Computed values

Q: What does transition-state theory on ωB97M-V//r²SCAN+rVV10 give for the reaction O-H* + Ru(tmm)(CO)3 → O-Ru(CO)3(tmm·H)* (Ru(tmm)(CO)3 = tricarbonyl(trimethylenemethane)ruthenium) at a full inhibitor layer of trimethoxy(propyl)silane (bound by Si(nPr)(OMe)3 + H* → SiC5H13O2* + CH4O; 1.6 per nm²), less one molecule per cell, on amorphous Ta<sub>2</sub>O<sub>5</sub> with 4.7 OH/nm² (10 Pa gas pressure, 1.27 nm² cell) (remark: not checked against measurements; one patch of a glass that a learned potential made; the product can fall back, so it assumes a further step that takes 1 s; the slab has a lower form; with estimated vibrations)?
A: The log10 of the net rate per site in s⁻¹, ignoring competing reactions (150 °C) is -9.0, the log10 of the net rate per site in s⁻¹, ignoring competing reactions (250 °C) is -7.4 and the log10 of the net rate per site in s⁻¹, ignoring competing reactions (350 °C) is -7.0.